DFT results

Within r²SCAN+U, the (110) surface of Li2CrO3 in #15 is found to have a H adsorption energy at an anion site of -0.44 eV.

Within r²SCAN, the (010) surface of SrLaMgTaO6 in #7 is found to have a H adsorption energy at an anion site of 0.19 eV.

Within r²SCAN+U, the (111) surface of MgVO3 in #63 is found to have a H adsorption energy at an anion site of -0.03 eV.

The (100) surface of smirnite (Bi2O2(TeO3)) was studied in r²SCAN, where its H adsorption energy at an anion site equals 0.72 eV.

The (11-20) surface of Ca4CoO6 in #167 (on: anion, u: Co 4.6) was studied in r²SCAN+U with 4.6 eV on Co, where its H adsorption energy at an anion site equals -2.00 eV.

Within r²SCAN, the (0001) surface of La6WO12 in #148 is found to have a H adsorption energy at an anion site of 0.49 eV.

The (120) surface of orthorhombic perovskite CaVO3 (on: anion, u: V 2) was studied in r²SCAN+U with 2 eV on V, where its H adsorption energy at an anion site equals -0.90 eV.

Within r²SCAN+U, the (100) surface of murdochite-type Ni6MnO8 in Fm-3m is found to have a H adsorption energy at an anion site of -1.02 eV.

Within r²SCAN+U, the (10-14) surface of rhombohedral lanthanum ferrite is found to have a H adsorption energy at an anion site of -0.75 eV.

The (10-1) surface of double perovskite Ca2ScTaO6 was studied in r²SCAN, where its H adsorption energy at an anion site equals 0.55 eV.

The (010) surface of MgV3O7 in #62 (on: anion) was studied in r²SCAN+U, where its H adsorption energy at an anion site equals -0.71 eV.

Within r²SCAN, the (2-1-12) surface of DySnSbO6 in #149 is found to have a H adsorption energy at an anion site of -0.93 eV.

The (0001) surface of La4MgMo2O12 in R-3 (on: anion) was studied in r²SCAN+U, where its H adsorption energy at an anion site equals -0.48 eV.

Within r²SCAN+U with 0 eV on Mo, the (11-20) surface of Sr3MoO6 in #148 (on: anion, u: Mo 0) is found to have a H adsorption energy at an anion site of -0.60 eV.

Within r²SCAN, the (100) surface of foordite tin niobate is found to have a H adsorption energy at an anion site of 0.48 eV.

Within r²SCAN+U, the (100) surface of MgO in Fm-3m is found to have a H adsorption energy at an anion site of 2.12 eV.

The (100) surface of γ-cobalt metavanadate (on: anion) was studied in r²SCAN+U, where its H adsorption energy at an anion site equals -0.84 eV.

The (10-12) surface of MnSb2O6 (manganese antimonate) in #162 (on: anion) was studied in r²SCAN, where its H adsorption energy at an anion site equals -1.27 eV.

Within r²SCAN+U with 3 eV on V, the (010) surface of CaBi6V4O20 in #2 (on: anion, u: V 3) is found to have a H adsorption energy at an anion site of -0.69 eV.

The (100) surface of orthorhombic neodymium manganite was studied in r²SCAN+U, where its H adsorption energy at an anion site equals -0.80 eV.

Within r²SCAN, the (010) surface of Pr2Mo3O12 in #15 is found to have a H adsorption energy at an anion site of 0.29 eV.

Within r²SCAN+U+rVV10, the (001) surface of Mg4VO5 in #87 is found to have a H adsorption energy at an anion site of 1.63 eV.

Within r²SCAN+U, the (001) surface of Ca2TaMoO6 in #14 (on: anion) is found to have a H adsorption energy at an anion site of 0.03 eV.

The (10-1) surface of NaVO2 in #166 was studied in r²SCAN+U, where its H adsorption energy at an anion site equals 0.60 eV.

Within r²SCAN+U, the (001) surface of Mg3Co3(AsO4)4 in #2 (on: anion) is found to have a H adsorption energy at an anion site of -0.51 eV.

The (20-1) surface of brannerite-type magnesium metavanadate in #12 was studied in r²SCAN, where its H adsorption energy at an anion site equals -0.58 eV.

Within r²SCAN+U, the (100) surface of TmFeO3 (thulium orthoferrite) in #62 (on: anion) is found to have a H adsorption energy at an anion site of -0.88 eV.

Within r²SCAN, the (010) surface of TiSnO4 in #65 is found to have a H adsorption energy at an anion site of -0.31 eV.

The (001) surface of CaV2O4 in #70 was studied in r²SCAN+U, where its H adsorption energy at an anion site equals 0.17 eV.

Within r²SCAN+U, the (101) surface of CuV2O6 (copper metavanadate) in #2 is found to have a H adsorption energy at an anion site of -0.71 eV.

The (012) surface of La10Bi8O27 in #1 was studied in r²SCAN, where its H adsorption energy at an anion site equals -0.26 eV.

Within r²SCAN, the (001) surface of NaNd(SO4)2 in P-1 (on: anion) is found to have a H adsorption energy at an anion site of 2.72 eV.